| crystal | space group | system | functional | result |
|---|---|---|---|---|
| DyZnAl | P-62m | - | SevenNet-l3i5 (machine-learned potential) | Voigt–Reuss–Hill shear modulus 22.63 GPa; aggregate Young's modulus Y (VRH) 61.31 GPa; elastic stiffness coefficient c$_{11}$ 92.84 GPa; elastic stiffness coefficient c$_{12}$ 51.49 GPa; elastic stiffness coefficient c$_{13}$ 62.48 GPa; elastic stiffness coefficient c$_{33}$ 96.80 GPa |
| TiGe2O6 | P-31m | on the lattice of ZrGe2O6 | DFT-r2SCAN | Voigt–Reuss–Hill shear modulus 116.3 GPa; aggregate Young's modulus Y (VRH) 282.6 GPa; elastic stiffness coefficient c$_{11}$ 346.3 GPa; elastic stiffness coefficient c$_{12}$ 123.5 GPa; elastic stiffness coefficient c$_{13}$ 75.00 GPa |